{"compound": "InGaZnO₄ in the amorphous phase", "system": "In atom (bonded to 6 O; to 5 O without the defect; 2.56 Å from the defect) at interstitial H (charge -1; as a hydroxyl; nearest metals Ga at 2.5 Å, In at 2.6 Å, Zn at 2.8 Å, Zn at 2.9 Å and In at 3.1 Å)", "method": "r²SCAN", "remark": "not checked against measurements; a learned potential made the glass; it may ionize in a larger cell; metals trap two of the electrons, and in HSE06 such forms are almost never as stable as charge +1; without the cell's charged background, about 0.2 eV higher per unit of positive charge; with the core hole its sign may differ", "In 1s XPS binding energy shift (initial-state approximation) referenced to the mean of all In sites in the defect-free film [eV]": -0.04, "change in the atom's initial-state In 1s binding energy on introducing the defect [eV]": -0.44}
{"compound": "a-In–Ga–Zn–O with cation ratio In:Ga:Zn = 10:1:1", "system": "In atom (neighbours O at 2.08, 2.11, 2.21 and 2.39 Å; H at 1.80 Å; nearest metal Ga at 3.29 Å; 1.8 Å from the defect) at interstitial H (charge -1; as H on metal; nearest metals In at 1.8 Å, In at 2.7 Å, In at 2.7 Å, In at 3.1 Å and In at 3.1 Å)", "method": "r²SCAN", "remark": "not checked against measurements; a learned potential made the glass; usually not the lowest form at this charge; without the cell's charged background, about 0.2 eV higher per unit of positive charge; with the core hole its sign may differ", "In 1s XPS binding energy shift (initial-state approximation) referenced to the mean of all In sites in the defect-free film [eV]": 0.14, "change in the atom's initial-state In 1s binding energy on introducing the defect [eV]": -0.51}
{"compound": "a-In–Ga–Zn–O with cation ratio In:Ga:Zn = 5:1:3", "system": "In atom (bonded to 5 O; 3.00 Å from the defect) at interstitial H (charge -1; as a hydroxyl; nearest metals Zn at 2.7 Å, In at 2.8 Å, In at 2.8 Å, In at 2.8 Å and Zn at 2.9 Å)", "method": "r²SCAN", "remark": "not checked against measurements; a learned potential made the glass; it may ionize in a larger cell; metals trap two of the electrons, and in HSE06 such forms are almost never as stable as charge +1; includes a lasting rearrangement of the glass; without the cell's charged background, about 0.2 eV higher per unit of positive charge; with the core hole its sign may differ", "In 1s XPS binding energy shift (initial-state approximation) referenced to the mean of all In sites in the defect-free film [eV]": 0.12, "change in the atom's initial-state In 1s binding energy on introducing the defect [eV]": 0.23}
{"compound": "a-In–Ga–Zn–O with cation ratio In:Ga:Zn = 4:2:3", "system": "In atom (neighbours O at 2.13, 2.14, 2.18, 2.20, 2.20 and 2.26 Å; nearest metal Ga at 3.04 Å; 3.17 Å from the defect) at interstitial H (charge +1; as a hydroxyl; nearest metals Ga at 2.4 Å, In at 2.7 Å, Ga at 2.8 Å, In at 2.8 Å and In at 2.8 Å)", "method": "r²SCAN", "remark": "not checked against measurements; a learned potential made the glass; without the cell's charged background, about 0.2 eV higher per unit of positive charge; with the core hole its sign may differ", "In 1s XPS binding energy shift (initial-state approximation) referenced to the mean of all In sites in the defect-free film [eV]": -0.45, "change in the atom's initial-state In 1s binding energy on introducing the defect [eV]": 0.33}
{"compound": "a-In–Ga–Zn–O with cation ratio In:Ga:Zn = 3:1:1", "system": "In atom (bonded to 4 O; to 5 O without the defect; 2.71 Å from the defect) at an O vacancy (charge 0; the missing O was bonded to 3 In and 1 Ga; nearest metals Ga at 1.6 Å, In at 1.8 Å, In at 2.4 Å, In at 2.7 Å and In at 3.4 Å)", "method": "r²SCAN", "remark": "not checked against measurements; a learned potential made the glass; with the core hole its sign may differ", "In 1s XPS binding energy shift (initial-state approximation) referenced to the mean of all In sites in the defect-free film [eV]": 0.55, "change in the atom's initial-state In 1s binding energy on introducing the defect [eV]": 0.04}
{"compound": "indium gallium oxide (amorphous, 3 In per 1 Ga)", "system": "In atom (bonded to 6 O; 3.01 Å from the defect) at interstitial H (charge +1; as a hydroxyl; nearest metals In at 2.7 Å, In at 2.8 Å, In at 2.8 Å, In at 3.0 Å and In at 3.0 Å)", "method": "r²SCAN", "remark": "not checked against measurements; a learned potential made the glass; includes a lasting rearrangement of the glass; without the cell's charged background, about 0.2 eV higher per unit of positive charge; with the core hole its sign may differ", "In 1s XPS binding energy shift (initial-state approximation) referenced to the mean of all In sites in the defect-free film [eV]": -0.18, "change in the atom's initial-state In 1s binding energy on introducing the defect [eV]": 0.23}
{"compound": "amorphous In-Ga oxide (In:Ga = 1:1)", "system": "In atom (bonded to 4 O; 3.37 Å from the defect) at interstitial H (charge -1; as H on metal; nearest metals In at 1.8 Å, Ga at 2.3 Å, Ga at 2.9 Å, In at 3.0 Å and Ga at 3.2 Å)", "method": "r²SCAN", "remark": "not checked against measurements; a learned potential made the glass; usually not the lowest form at this charge; without the cell's charged background, about 0.2 eV higher per unit of positive charge; with the core hole its sign may differ", "In 1s XPS binding energy shift (initial-state approximation) referenced to the mean of all In sites in the defect-free film [eV]": -0.04, "change in the atom's initial-state In 1s binding energy on introducing the defect [eV]": -0.03}
{"compound": "a-In–Ga–Zn–O with cation ratio In:Ga:Zn = 2:3:1", "system": "In atom (bonded to 5 O; 2.86 Å from the defect) at interstitial H (charge +1; as a hydroxyl; nearest metals In at 2.7 Å, In at 2.8 Å, In at 2.9 Å, In at 2.9 Å and In at 3.0 Å)", "method": "r²SCAN", "remark": "not checked against measurements; a learned potential made the glass; without the cell's charged background, about 0.2 eV higher per unit of positive charge; with the core hole its sign may differ", "In 1s XPS binding energy shift (initial-state approximation) referenced to the mean of all In sites in the defect-free film [eV]": 0.01, "change in the atom's initial-state In 1s binding energy on introducing the defect [eV]": 0.04}
{"compound": "amorphous In-Ga-Zn oxide (In:Ga:Zn = 5:1:6)", "system": "In atom (bonded to 6 O; 3.84 Å from the defect) at an O vacancy (charge 0; the missing O was bonded to 1 In, 1 Ga and 1 Zn; nearest metals Zn at 1.5 Å, Ga at 1.7 Å, In at 2.7 Å, Zn at 3.2 Å and Zn at 3.4 Å)", "method": "r²SCAN", "remark": "not checked against measurements; a learned potential made the glass; it may ionize in a larger cell; with the core hole its sign may differ", "In 1s XPS binding energy shift (initial-state approximation) referenced to the mean of all In sites in the defect-free film [eV]": 0.07, "change in the atom's initial-state In 1s binding energy on introducing the defect [eV]": -0.25}
{"compound": "indium gallium oxide (amorphous, 2 In per 1 Ga)", "system": "In atom (bonded to 5 O; to 6 O without the defect; 2.60 Å from the defect) at an O vacancy holding one H (charge +1; as H on metal; the missing O was bonded to 3 In and 1 Ga; nearest metals In at 2.1 Å, Ga at 2.1 Å, In at 2.4 Å, In at 2.6 Å and In at 3.3 Å)", "method": "r²SCAN", "remark": "not checked against measurements; a learned potential made the glass; without the cell's charged background, about 0.2 eV higher per unit of positive charge; with the core hole its sign may differ", "In 1s XPS binding energy shift (initial-state approximation) referenced to the mean of all In sites in the defect-free film [eV]": 0.19, "change in the atom's initial-state In 1s binding energy on introducing the defect [eV]": -0.03}
{"compound": "amorphous In-Ga-Zn oxide (In:Ga:Zn = 1:2:1)", "system": "In atom (neighbours O at 2.11, 2.11, 2.13 and 2.17 Å; H at 1.88 Å; nearest metal Ga at 3.06 Å; 1.88 Å from the defect) at an O vacancy holding one H (charge +1; as H on metal; the missing O was bonded to 2 In and 1 Ga; nearest metals In at 2.0 Å, In at 2.1 Å, Ga at 3.0 Å, In at 3.3 Å and Zn at 3.3 Å)", "method": "r²SCAN", "remark": "not checked against measurements; a learned potential made the glass; without the cell's charged background, about 0.2 eV higher per unit of positive charge; with the core hole its sign may differ", "In 1s XPS binding energy shift (initial-state approximation) referenced to the mean of all In sites in the defect-free film [eV]": 0.26, "change in the atom's initial-state In 1s binding energy on introducing the defect [eV]": 0.43}
{"compound": "amorphous In-Ga-Zn oxide (In:Ga:Zn = 1:1:2)", "system": "In atom (bonded to 6 O; to 5 O without the defect; 2.87 Å from the defect) at interstitial H (charge -1; as a hydroxyl; nearest metals Ga at 2.5 Å, Zn at 2.8 Å, In at 2.9 Å, Ga at 3.0 Å and Zn at 3.3 Å)", "method": "r²SCAN", "remark": "not checked against measurements; a learned potential made the glass; metals trap two of the electrons, and in HSE06 such forms are almost never as stable as charge +1; includes a lasting rearrangement of the glass; without the cell's charged background, about 0.2 eV higher per unit of positive charge; with the core hole its sign may differ", "In 1s XPS binding energy shift (initial-state approximation) referenced to the mean of all In sites in the defect-free film [eV]": -0.09, "change in the atom's initial-state In 1s binding energy on introducing the defect [eV]": 0.02}
{"compound": "a-In–Ga–Zn–O with cation ratio In:Ga:Zn = 4:1:1", "system": "In atom (bonded to 5 O; 3.87 Å from the defect) at an O vacancy (charge +2; the missing O was bonded to 3 In and 1 Zn; nearest metals Zn at 2.1 Å, In at 2.4 Å, In at 2.7 Å, In at 2.8 Å and Ga at 3.2 Å)", "method": "r²SCAN", "remark": "not checked against measurements; a learned potential made the glass; includes a lasting rearrangement of the glass; without the cell's charged background, about 0.2 eV higher per unit of positive charge; with the core hole its sign may differ", "In 1s XPS binding energy shift (initial-state approximation) referenced to the mean of all In sites in the defect-free film [eV]": 0.12, "change in the atom's initial-state In 1s binding energy on introducing the defect [eV]": 0.01}
{"compound": "amorphous In-Zn oxide (In:Zn = 5:1)", "system": "In atom (neighbours O at 2.07, 2.09, 2.11, 2.11 and 2.23 Å; nearest metal Zn at 3.10 Å), defect-free, quenched sample 2", "method": "r²SCAN", "remark": "not checked against measurements; a learned potential made the glass", "In 1s XPS binding energy shift (initial-state approximation) referenced to the mean of all In sites in the defect-free film [eV]": 0.03}
{"compound": "a-In–Ga–Zn–O with cation ratio In:Ga:Zn = 1:3:2", "system": "In atom (bonded to 6 O; 3.71 Å from the defect) at an O vacancy (charge 0; the missing O was bonded to 1 In and 3 Ga; nearest metals Ga at 1.4 Å, Ga at 1.5 Å, Ga at 2.4 Å, In at 2.4 Å and Ga at 3.2 Å)", "method": "r²SCAN", "remark": "not checked against measurements; a learned potential made the glass; with the core hole its sign may differ", "In 1s XPS binding energy shift (initial-state approximation) referenced to the mean of all In sites in the defect-free film [eV]": 0.37, "change in the atom's initial-state In 1s binding energy on introducing the defect [eV]": 0.19}
{"compound": "amorphous In2O3", "system": "In atom (bonded to 5 O; 3.79 Å from the defect) at interstitial H (charge -1; as a hydroxyl; nearest metals In at 2.6 Å, In at 2.7 Å, In at 3.0 Å, In at 3.1 Å and In at 3.2 Å)", "method": "r²SCAN", "remark": "not checked against measurements; a learned potential made the glass; it may ionize in a larger cell; metals trap two of the electrons, and in HSE06 such forms are almost never as stable as charge +1; includes a lasting rearrangement of the glass; without the cell's charged background, about 0.2 eV higher per unit of positive charge; with the core hole its sign may differ", "In 1s XPS binding energy shift (initial-state approximation) referenced to the mean of all In sites in the defect-free film [eV]": 0.21, "change in the atom's initial-state In 1s binding energy on introducing the defect [eV]": 0.28}
{"compound": "amorphous In-Ga-Zn oxide (In:Ga:Zn = 3:2:1)", "system": "In atom (bonded to 6 O; 3.67 Å from the defect) at an O vacancy holding one H (charge +1; as H on metal; the missing O was bonded to 2 In, 1 Ga and 1 Zn; nearest metals Ga at 1.9 Å, Zn at 2.5 Å, In at 2.7 Å, In at 3.1 Å and In at 3.6 Å)", "method": "r²SCAN", "remark": "not checked against measurements; a learned potential made the glass; without the cell's charged background, about 0.2 eV higher per unit of positive charge; with the core hole its sign may differ", "In 1s XPS binding energy shift (initial-state approximation) referenced to the mean of all In sites in the defect-free film [eV]": -0.17, "change in the atom's initial-state In 1s binding energy on introducing the defect [eV]": 0.15}
{"compound": "indium zinc oxide (amorphous, 1 In per 1 Zn)", "system": "In atom (bonded to 6 O; 3.78 Å from the defect) at interstitial H (charge -1; as H on metal; nearest metals In at 2.0 Å, In at 2.0 Å, Zn at 2.8 Å, In at 2.9 Å and In at 3.8 Å)", "method": "r²SCAN", "remark": "not checked against measurements; a learned potential made the glass; usually not the lowest form at this charge; without the cell's charged background, about 0.2 eV higher per unit of positive charge; with the core hole its sign may differ", "In 1s XPS binding energy shift (initial-state approximation) referenced to the mean of all In sites in the defect-free film [eV]": -0.21, "change in the atom's initial-state In 1s binding energy on introducing the defect [eV]": 0.00}
{"compound": "amorphous In-Ga-Zn oxide (In:Ga:Zn = 2:1:1)", "system": "In atom (bonded to 7 O; 2.99 Å from the defect) at an O vacancy holding two H (charge +2; as one H on metal and a hydroxyl; the missing O was bonded to 3 In and 1 Zn; nearest metals Zn at 1.8 Å, In at 2.1 Å, In at 2.4 Å, In at 2.4 Å and Ga at 3.8 Å)", "method": "r²SCAN", "remark": "not checked against measurements; a learned potential made the glass; without the cell's charged background, about 0.2 eV higher per unit of positive charge; with the core hole its sign may differ", "In 1s XPS binding energy shift (initial-state approximation) referenced to the mean of all In sites in the defect-free film [eV]": 0.15, "change in the atom's initial-state In 1s binding energy on introducing the defect [eV]": 0.37}
{"compound": "a-In–Ga–Zn–O with cation ratio In:Ga:Zn = 2:1:2", "system": "In atom (bonded to 4 O and 1 H; to 5 O without the defect; 1.89 Å from the defect) at an O vacancy holding one H (charge -1; as H on metal; the missing O was bonded to 3 In and 1 Ga; nearest metals Ga at 1.6 Å, In at 2.2 Å, In at 2.4 Å, In at 2.5 Å and Ga at 3.4 Å)", "method": "r²SCAN", "remark": "not checked against measurements; a learned potential made the glass; the structure isn't a minimum in HSE06; it may ionize in a larger cell; metals trap two of the electrons, and in HSE06 such forms are almost never as stable as charge +1; without the cell's charged background, about 0.2 eV higher per unit of positive charge; with the core hole its sign may differ", "In 1s XPS binding energy shift (initial-state approximation) referenced to the mean of all In sites in the defect-free film [eV]": 0.17, "change in the atom's initial-state In 1s binding energy on introducing the defect [eV]": -0.10}